Q: What does r2SCAN give for Hf₇Co₃ [P6₃mc]?
A: The plasma energy is 1.66 eV, the vF,rms is 1.45 ×10⁵ m/s, the ρ0λ product is 27.5 ×10⁻¹⁶ Ω m², the smallest intraband plasma frequency is 1.62 eV, the ħω_p (max) is 1.68 eV and the resistivity scaling figure of merit ρλ for the best axis is 25.2 ×10⁻¹⁶ Ω m².

Task: estimate the r2SCAN result for Dy₃Ni₆Si₂ [Im3̄m].
Answer: plasma energy 1.34 eV, vF,rms 2.19 ×10⁵ m/s and ρ0λ product 65.2 ×10⁻¹⁶ Ω m²

Task: estimate the r2SCAN result for K₂PaTe₃O₁₂ [R3̄m].
Answer: plasma energy 1.99 eV, vF,rms 5.40 ×10⁵ m/s, ρ0λ product 66.9 ×10⁻¹⁶ Ω m², smallest intraband plasma frequency 0.33 eV, ħω_p (max) 2.43 eV and resistivity scaling figure of merit ρλ for the best axis 45.0 ×10⁻¹⁶ Ω m²

Q: What does r2SCAN give for Zr₂TiPd₃ [Cmmm]?
A: The plasma energy is 3.85 eV, the vF,rms is 3.77 ×10⁵ m/s, the ρ0λ product is 13.6 ×10⁻¹⁶ Ω m², the smallest intraband plasma frequency is 3.02 eV, the ħω_p (max) is 4.68 eV and the resistivity scaling figure of merit ρλ for the best axis is 9.46 ×10⁻¹⁶ Ω m².

Q: What does r2SCAN give for Sr2AgGa4Sn3 [P-4m2]?
A: The plasma energy is 4.07 eV, the vF,rms is 7.04 ×10⁵ m/s, the ρ0λ product is 23.8 ×10⁻¹⁶ Ω m², the smallest intraband plasma frequency is 1.32 eV, the ħω_p (max) is 4.90 eV and the resistivity scaling figure of merit ρλ for the best axis is 17.0 ×10⁻¹⁶ Ω m².

Q: What does r2SCAN give for Nb₃V₈Sb [P3m1]?
A: The plasma energy is 2.39 eV, the vF,rms is 1.77 ×10⁵ m/s, the ρ0λ product is 16.9 ×10⁻¹⁶ Ω m², the smallest intraband plasma frequency is 1.40 eV, the ħω_p (max) is 2.76 eV and the resistivity scaling figure of merit ρλ for the best axis is 13.2 ×10⁻¹⁶ Ω m².

Task: estimate the r2SCAN result for Y₅Al₃ [P6₃/mcm].
Answer: plasma energy 1.48 eV, vF,rms 1.34 ×10⁵ m/s, ρ0λ product 34.1 ×10⁻¹⁶ Ω m², smallest intraband plasma frequency 1.36 eV, ħω_p (max) 1.68 eV and resistivity scaling figure of merit ρλ for the best axis 26.2 ×10⁻¹⁶ Ω m²

Q: What does r2SCAN give for Sc₄P₃Se [Cmmm]?
A: The plasma energy is 3.99 eV, the vF,rms is 7.15 ×10⁵ m/s, the ρ0λ product is 22.3 ×10⁻¹⁶ Ω m², the smallest intraband plasma frequency is 3.91 eV, the ħω_p (max) is 4.08 eV and the resistivity scaling figure of merit ρλ for the best axis is 21.4 ×10⁻¹⁶ Ω m².

Task: estimate the r2SCAN result for Cr₂CoNi [Pmmm].
Answer: plasma energy 3.60 eV, vF,rms 2.37 ×10⁵ m/s, ρ0λ product 9.89 ×10⁻¹⁶ Ω m², smallest intraband plasma frequency 3.31 eV, ħω_p (max) 4.04 eV and resistivity scaling figure of merit ρλ for the best axis 7.72 ×10⁻¹⁶ Ω m²

Q: What does r2SCAN give for Tm₄Os₇Ge₆ [Im3̄m]?
A: The plasma energy is 2.52 eV, the vF,rms is 2.04 ×10⁵ m/s, the ρ0λ product is 18.1 ×10⁻¹⁶ Ω m² and the current spin polarization is 0.0 %.

Q: What does r2SCAN give for ScNi₅ [Cmmm]?
A: The plasma energy is 3.83 eV, the vF,rms is 3.08 ×10⁵ m/s, the ρ0λ product is 12.6 ×10⁻¹⁶ Ω m², the smallest intraband plasma frequency is 3.14 eV, the ħω_p (max) is 4.18 eV and the resistivity scaling figure of merit ρλ for the best axis is 10.0 ×10⁻¹⁶ Ω m².

Task: estimate the r2SCAN+U+rVV10 result for Ag₃CrCl₈ [C222].
Answer: plasma energy 1.68 eV, vF,rms 2.19 ×10⁵ m/s, ρ0λ product 48.3 ×10⁻¹⁶ Ω m², smallest intraband plasma frequency 0.27 eV, ħω_p (max) 2.09 eV and resistivity scaling figure of merit ρλ for the best axis 32.7 ×10⁻¹⁶ Ω m²

Task: estimate the r2SCAN result for Cu2Au [Pnma].
Answer: plasma energy 7.53 eV, vF,rms 10.2 ×10⁵ m/s, ρ0λ product 9.37 ×10⁻¹⁶ Ω m², smallest intraband plasma frequency 6.92 eV, ħω_p (max) 8.14 eV and resistivity scaling figure of merit ρλ for the best axis 8.41 ×10⁻¹⁶ Ω m²

Q: What does r2SCAN+rVV10 give for BiCu₂Se₃ [Cc]?
A: The plasma energy is 2.41 eV, the vF,rms is 2.83 ×10⁵ m/s, the ρ0λ product is 26.2 ×10⁻¹⁶ Ω m², the smallest intraband plasma frequency is 2.29 eV, the ħω_p (max) is 2.64 eV and the resistivity scaling figure of merit ρλ for the best axis is 23.3 ×10⁻¹⁶ Ω m².

Q: What does r2SCAN give for ScTaB₄ [Immm]?
A: The plasma energy is 4.53 eV, the vF,rms is 8.08 ×10⁵ m/s, the ρ0λ product is 20.1 ×10⁻¹⁶ Ω m², the smallest intraband plasma frequency is 4.44 eV, the ħω_p (max) is 4.64 eV and the resistivity scaling figure of merit ρλ for the best axis is 19.4 ×10⁻¹⁶ Ω m².

Q: What does r2SCAN give for MoGaAl [P1̄]?
A: The plasma energy is 1.61 eV, the vF,rms is 2.71 ×10⁵ m/s, the ρ0λ product is 54.9 ×10⁻¹⁶ Ω m², the smallest intraband plasma frequency is 1.41 eV, the ħω_p (max) is 1.85 eV and the resistivity scaling figure of merit ρλ for the best axis is 44.0 ×10⁻¹⁶ Ω m².

Q: What does r2SCAN give for V₆CoIr [Pm3̄]?
A: The plasma energy is 3.05 eV, the vF,rms is 2.97 ×10⁵ m/s and the ρ0λ product is 17.1 ×10⁻¹⁶ Ω m².

Q: What does r2SCAN give for PdPt2Cu2 [Cmmm]?
A: The plasma energy is 6.42 eV, the vF,rms is 5.53 ×10⁵ m/s, the ρ0λ product is 7.60 ×10⁻¹⁶ Ω m², the smallest intraband plasma frequency is 4.80 eV, the ħω_p (max) is 7.47 eV and the resistivity scaling figure of merit ρλ for the best axis is 5.60 ×10⁻¹⁶ Ω m².

Task: estimate the r2SCAN result for TbTiGe [P4/nmm].
Answer: plasma energy 2.81 eV, vF,rms 4.14 ×10⁵ m/s, ρ0λ product 26.7 ×10⁻¹⁶ Ω m², smallest intraband plasma frequency 1.79 eV, ħω_p (max) 3.19 eV and resistivity scaling figure of merit ρλ for the best axis 20.9 ×10⁻¹⁶ Ω m²

Task: estimate the r2SCAN result for TiRhCuGa [F4̄3m].
Answer: plasma energy 3.93 eV, vF,rms 3.31 ×10⁵ m/s and ρ0λ product 10.7 ×10⁻¹⁶ Ω m²

Task: estimate the r2SCAN result for LaTcSi [P4/nmm].
Answer: plasma energy 2.54 eV, vF,rms 3.16 ×10⁵ m/s, ρ0λ product 25.9 ×10⁻¹⁶ Ω m², smallest intraband plasma frequency 2.39 eV, ħω_p (max) 2.61 eV and resistivity scaling figure of merit ρλ for the best axis 25.4 ×10⁻¹⁶ Ω m²

Task: estimate the r2SCAN result for Mg₂CuAuAs₂ [Pm].
Answer: plasma energy 0.67 eV, vF,rms 3.61 ×10⁵ m/s, ρ0λ product 422 ×10⁻¹⁶ Ω m², smallest intraband plasma frequency 0.58 eV, ħω_p (max) 0.79 eV and resistivity scaling figure of merit ρλ for the best axis 340 ×10⁻¹⁶ Ω m²

Q: What does r2SCAN+rVV10 give for TiTeSe [P3m1]?
A: The plasma energy is 2.18 eV, the vF,rms is 3.60 ×10⁵ m/s, the ρ0λ product is 42.2 ×10⁻¹⁶ Ω m², the smallest intraband plasma frequency is 0.70 eV, the ħω_p (max) is 2.62 eV and the resistivity scaling figure of merit ρλ for the best axis is 30.1 ×10⁻¹⁶ Ω m².

Task: estimate the r2SCAN result for La₂Zn₃Si [Fmmm].
Answer: plasma energy 2.46 eV, vF,rms 2.92 ×10⁵ m/s, ρ0λ product 26.2 ×10⁻¹⁶ Ω m², smallest intraband plasma frequency 2.05 eV, ħω_p (max) 2.65 eV and resistivity scaling figure of merit ρλ for the best axis 21.2 ×10⁻¹⁶ Ω m²

Q: What does r2SCAN give for Mo₂Cr₄Ge₃C₃ [C2/c]?
A: The plasma energy is 2.26 eV, the vF,rms is 2.07 ×10⁵ m/s, the ρ0λ product is 21.5 ×10⁻¹⁶ Ω m², the smallest intraband plasma frequency is 1.98 eV, the ħω_p (max) is 2.49 eV and the resistivity scaling figure of merit ρλ for the best axis is 17.8 ×10⁻¹⁶ Ω m².

Q: What does r2SCAN give for Sc2RuIrGa4 [Amm2]?
A: The plasma energy is 4.31 eV, the vF,rms is 4.43 ×10⁵ m/s, the ρ0λ product is 12.8 ×10⁻¹⁶ Ω m², the smallest intraband plasma frequency is 3.76 eV, the ħω_p (max) is 5.13 eV and the resistivity scaling figure of merit ρλ for the best axis is 9.47 ×10⁻¹⁶ Ω m².

Task: estimate the r2SCAN result for BaAg₃In₄ [P4/mmm].
Answer: plasma energy 5.60 eV, vF,rms 8.39 ×10⁵ m/s, ρ0λ product 13.9 ×10⁻¹⁶ Ω m², smallest intraband plasma frequency 3.71 eV, ħω_p (max) 6.34 eV and resistivity scaling figure of merit ρλ for the best axis 11.0 ×10⁻¹⁶ Ω m²

Q: What does r2SCAN give for Sc₈C₃OSe₃ [R3̄m]?
A: The plasma energy is 2.58 eV, the vF,rms is 3.30 ×10⁵ m/s, the ρ0λ product is 26.6 ×10⁻¹⁶ Ω m², the smallest intraband plasma frequency is 1.75 eV, the ħω_p (max) is 2.91 eV and the resistivity scaling figure of merit ρλ for the best axis is 21.1 ×10⁻¹⁶ Ω m².

Task: estimate the r2SCAN result for ScHfPd4 [C2/m].
Answer: plasma energy 4.04 eV, vF,rms 4.23 ×10⁵ m/s, ρ0λ product 13.9 ×10⁻¹⁶ Ω m², smallest intraband plasma frequency 3.85 eV, ħω_p (max) 4.13 eV and resistivity scaling figure of merit ρλ for the best axis 12.2 ×10⁻¹⁶ Ω m²

Task: estimate the r2SCAN result for Ba₂PtSi₃ [Fmmm].
Answer: plasma energy 2.79 eV, vF,rms 3.78 ×10⁵ m/s, ρ0λ product 27.7 ×10⁻¹⁶ Ω m², smallest intraband plasma frequency 1.43 eV, ħω_p (max) 3.33 eV and resistivity scaling figure of merit ρλ for the best axis 19.9 ×10⁻¹⁶ Ω m²

Task: estimate the r2SCAN result for Ca2IrGa7 [P-4m2].
Answer: plasma energy 4.70 eV, vF,rms 6.74 ×10⁵ m/s, ρ0λ product 16.1 ×10⁻¹⁶ Ω m², smallest intraband plasma frequency 2.60 eV, ħω_p (max) 5.46 eV and resistivity scaling figure of merit ρλ for the best axis 12.1 ×10⁻¹⁶ Ω m²

Task: estimate the r2SCAN result for ScCo₃B [Pm3̄m].
Answer: plasma energy 2.05 eV, vF,rms 2.43 ×10⁵ m/s, ρ0λ product 29.9 ×10⁻¹⁶ Ω m² and current spin polarization -18 %